{"compound": "amorphous In-Ga-Zn oxide (In:Ga:Zn = 3:1:1)", "system": "In atom (bonded to 6 O at 2.12 to 2.35 Å), defect-free, quenched sample 6", "method": "r²SCAN with semicore states", "remark": "such values missed their lab check, which had only other elements; a learned potential made the glass", "quadrupole coupling C_Q of ¹¹⁵In [MHz]": -84}
{"compound": "gaseous SbH2(NiPr2)", "system": "name: (diisopropylamido)dihydridoantimony", "method": "ωB97X-D3(BJ)", "zero-point energy [eV]": 5.722}
{"compound": "amorphous In-Ga oxide (In:Ga = 1:2)", "system": "Ga atom (bonded to 4 O; 3.87 Å from the defect) at an O vacancy (charge 0; the missing O was bonded to 3 In and 1 Ga; nearest metals Ga at 1.8 Å, In at 2.0 Å, In at 2.0 Å, In at 2.8 Å and In at 3.6 Å)", "method": "LAK on r²SCAN geometries", "remark": "such values missed their lab check; a learned potential made the glass", "quadrupole coupling C_Q of ⁷¹Ga [MHz]": -14.9}
{"compound": "N2H4* → 2 NH2* step on Mo(110) bearing an adlayer of 3.6 PF3/nm²", "system": "supercell area of 1.12 nm²", "method": "harmonic transition-state theory on optB88-vdW//rev-vdW-DF2", "remark": "the same calculation in rev-vdW-DF2 missed its lab check on clean surfaces' barriers", "log10 of the forward rate constant in s⁻¹ (200 °C)": 10.7, "log10 of the forward rate constant in s⁻¹ (300 °C)": 11.2, "log10 of the forward rate constant in s⁻¹ (400 °C)": 11.5, "log10 of the backward rate constant in s⁻¹ (300 °C, per site at unit coverages)": -10.8}